Calculated properties

Ag_W defect 3.1 Å below the W(100) surface
functional: rev-vdW-DF2
height of Ag relative to the top atomic plane of the clean surface: -3.09 Å
distance of Ag from the ideal lattice position: 0.04 Å
Ag–W NN distance: 2.73 Å
Ag Bader charge: -0.47 e
largest shift in a host atom's position: 0.06 Å

bare Mo(110) surface, reaction NMe2* → NMe* + CH3* (ligand's decomposition on a metal; following HNMe2 → NMe2* + H), 1.12 nm² cell
functional: RPBE//r²SCAN+rVV10
remark: not checked against measurements
reaction energy ΔE: -1.25 eV
reaction energy to the product at the most stable site found: -1.40 eV

dissociative electron attachment to gas-phase ReOF$_2$ yielding O⁻ and ReF$_2$
functional: PBE0-D3(BJ)//ωB97X-D3(BJ)
remark: not checked against measurements
0 K thermochemical limit for the reaction: 5.19 eV

pristine Ru(0001), Al atom (in CH3Al; bonded to C, and to 3 Ru of the surface) of reacted AlMe3 (split into CH3Al (on Ru) and 2 × CH3 (on Ru)), coverage 0.99 per nm²
functional: PBEsol ΔSCF on r²SCAN+rVV10 geometries
remark: not checked against measurements; other products may be lower
core-level Al 2p3/2 binding-energy shift (relative to Al bonded to 3 C in gaseous AlMe3, after adding the adsorbate-free surface's work function): -1.86 eV

gas-phase dissociation Rh(C5Me5)(C2H4) → Rh(C2H4) + C5Me5
functional: B2GP-PLYP-D3(BJ)//ωB97X-D3(BJ)
remark: not checked against measurements
BDE(0 K): 3.67 eV

Si-C bond breaking by aqueous F⁻ etchant on SiC or SiCO (both represented by the Si(CH$_2$SiH$_3$)$_2$F-CH$_2$SiH$_3$ cluster), 3 further explicit waters, etchant at 1 mol/L, associative path
functional: ωB97M-V/C-PCM//B3LYP-D4
remark: this method missed its lab check
Gibbs free energy of the reactant complex relative to the separated reactants at 25 °C: 40.4 kJ mol⁻¹
ΔG$_{TS1}$ relative to the sum of the isolated reactants (Si–F bond making, T = 25 °C): 44.5 kJ mol⁻¹
free energy of the adduct intermediate relative to the isolated reactants at 25 °C: 34.8 kJ mol⁻¹
Gibbs free energy of TS2 (Si–C bond cleavage with 2 H transfers) relative to the separated reactants at 25 °C: 153.6 kJ mol⁻¹
free energy of the product complex with respect to the isolated reactants at 25 °C: -60.3 kJ mol⁻¹

Ru(Me-amd)(CO) adsorbed on Al-terminated RuAl(100), Me-amd: N,N'-dimethylacetamidinate
functional: rev-vdW-DF2
net Bader charge of the adsorbate: -2.80 e
ΔΦ upon adsorption (1 adsorbate per 1.07 nm²): 0.15 eV
top harmonic vibrational frequency of the adsorbed species: 3089 cm^-1

the aqueous cleavage of the Hf-O bond of Hf(OH)3-OY(OH)2(H2O) (a cluster model of doped or mixed HfO2) by water, 3 further explicit waters, in pure water, hydrolysis
functional: ωB97M-V/C-PCM//B3LYP-D4
remark: this method missed its lab check; the metal has fewer neighbors than in many solids, so may react far more easily than its film; the metal may hold too few waters; ωB97M-V's barriers on metals are below measured ones; forms with a further bridge, which can be much lower, were left out
activation free energy at 25 °C (largest rise from the reactants or any earlier minimum): 96.6 kJ mol⁻¹
log10(k$_{Eyring}$/s⁻¹) per bond at 25 °C in pure water: -4.1

cubic strontium titanate [Pm$\bar{3}$m, no. 221], interstitial cobalt atom
functional: DD-RSH-CAM
nearest-neighbor Co-O distance (charge state +5): 1.79 Å
nearest-neighbor Co-O distance (charge state +3): 1.79 Å
nearest-neighbor Co-O distance (charge state +2): 1.92 Å
nearest-neighbor Co-O distance (charge state +1): 1.97 Å

substitutional F at the O site in a-InGaZnO with In:Ga:Zn = 1:3:6, mean over sites, Fermi level at the conduction band minimum, against ½F2 and ½O2
functional: HSE06 (relaxed in HSE06)
remark: a learned potential made the glass; not checked against measurements; some of its traps are shallow in r2SCAN, and may ionise in a larger cell
E$_{form}$, charge state -1: 0.45 eV

amorphous InGaZnO4, O atom (neighbours Ga at 1.84 Å (which has 4 O), Zn at 1.93 Å (4 O), Zn at 2.05 Å (4 O); 2.95 Å from the defect) at an O vacancy (charge 0; the missing O was bonded to 1 Ga and 3 Zn; nearest metals Zn at 1.7 Å, Zn at 1.8 Å, Ga at 1.8 Å, Zn at 2.6 Å and In at 3.4 Å)
functional: r²SCAN with a full core hole
remark: such values missed their lab check; a learned potential made the glass
ΔE$_{onset}$ (O K-edge XAS, relative to the same atom without the defect): -0.13 eV
ΔE$_{centroid}$ (O K-edge XAS, relative to the same atom without the defect): 0.05 eV

amorphous La2Si2O7, reaction La-O + HF → La-F + H-O of one molecule with one La-O bond, at one 2.36 Å bond picked for a low transition state and for a low product, with the attacked La bonded to 7 O, and the leaving O to 3 La at angles of 109° and 110° to the bond
functional: r²SCAN+rVV10
remark: this method missed its lab check on reaction energies; a learned potential made the glass; other bonds change too; the search is unsure in glasses with a metal; the molecule falls apart with no barrier; the attacked bond doesn't fully break
energy change on reaction, starting from the free gas and the gas-free glass (negative when favoured): -2.69 eV

amorphous-like RuO$_2$ layer on Ru(0001) with 3.8 surface OH per nm² (modelling Ru's native oxide), reaction O-[C3H9Si]* + MoCl5 → O-MoCl4* + [C3H9Si]Cl at a full inhibitor layer of (dimethylamino)trimethylsilane (bound by SiMe3(NMe2) + H* → SiC3H9* + C2H7N; 2.5 per nm²), 1.57 nm² cell
functional: r²SCAN+rVV10
remark: not checked against measurements; from a constrained structure, not a true saddle; one patch of a glass that a learned potential made; other bonds change too
apparent barrier (transition state vs. separated reactants): 1.34 eV
energy barrier with respect to the adsorbed state: 2.06 eV

pristine Cu(111), surface Cu atom (bonded to 9 Cu, and to N of the adsorbate; 0.3 Å above the adsorbate-free surface's top heavy atom) beside intact adsorbed SiMe3(NMe2), coverage 1.14 per nm²
functional: PBEsol ΔSCF on r²SCAN+rVV10 geometries
remark: its lab check passed, but had no case like this
Cu 2p3/2 core-level binding energy relative to E$_F$ (calibrated against one experimental peak): 932.37 eV
binding energy offset of the copper 2p3/2 photoemission peak from the substrate's own peak: -0.44 eV

free-standing (112)-oriented anatase TiO$_2$ film (I41/amd, 6 cation layers thick), with 1 × (O replaced by 2 F) on each face per 29 Å² cell
functional: r²SCAN+rVV10
remark: not checked against measurements
average bond distance in metal layer 1 counting inward from the surface (mean of top and bottom): 1.881 Å
average bond distance in metal layer 2 counting inward from the surface (mean of top and bottom): 1.940 Å
average bond distance in metal layer 3 counting inward from the surface (mean of top and bottom): 1.944 Å

a free-standing (-101) film of 8 cation layers cut from monoclinic (P21/c) Hf0.5Zr0.5O2, Hf and Zr in alternate planes, at -1.5% biaxial strain, bare
functional: r²SCAN+rVV10
remark: not checked against measurements
in-plane stress along the 5.13 Å cell edge in the bulk crystal at the same strain (tensile positive): -5.16 GPa
bulk stress σ$_{yy}$ at the same strain (y in-plane and perpendicular to the 5.13 Å cell edge, tension positive): -5.68 GPa
magnitude of the in-plane shear stress along the 5.13 Å cell edge in the bulk crystal at the same strain: 0.03 GPa
surface stress along the 5.13 Å cell edge (tensile positive): 1.03 N/m
τ$_⊥$ (surface stress normal to the 5.13 Å cell edge, tension positive): 5.41 N/m
magnitude of the surface shear stress along the 5.13 Å cell edge: 0.00 N/m